{"formula": "Hf2Nb2WC5", "sg": "R3m", "case": "P_C center (next to 6 Hf), 1 in every 20 substituted", "xc": "MS1", "remark": "doubtful: it includes the strain energy of another functional's geometry", "substitution energy [eV]": 1.26}
{"formula": "Nb2Fe", "sg": "I4/mcm", "case": "Co substituting for Fe, 1 in 8", "xc": "SevenNet-l3i5 (machine-learned potential)", "substitution energy [eV]": -0.35}
{"formula": "GeSb4STe6", "sg": "P-3m1", "case": "Hg_Sb center (next to 6 Te), 1 in every 16 substituted", "xc": "r2SCAN+rVV10", "substitution energy [eV]": 0.38}
{"formula": "Pd2Si (palladium silicide)", "sg": "P31m", "case": "Co_Si center (site 2 of 2), 1 in every 9 substituted", "xc": "DFT-r2SCAN", "substitution energy [eV]": 2.18}
{"formula": "Ca2IrCuN", "sg": "P4/mmm", "case": "Sn substituting for Ir, 1 in 6", "xc": "DFT-r2SCAN", "substitution energy [eV]": 2.02}
{"formula": "φ-AgIn2", "sg": "I4/mcm", "case": "Sc_Ag center, 1 in every 8 substituted", "xc": "DFT-PBEsol", "substitution energy [eV]": -0.42}
{"formula": "Sc4Si3", "sg": "I-43d", "case": "Ge_Si center, 1 in every 12 substituted", "xc": "r2SCAN+SOC", "substitution energy [eV]": -0.36}
{"formula": "Ti2AgAl3", "sg": "R-3m", "case": "Hg_Al center, 1 in every 12 substituted", "xc": "rMS-RPBEl", "remark": "doubtful: it includes the strain energy of another functional's geometry", "substitution energy [eV]": 0.69}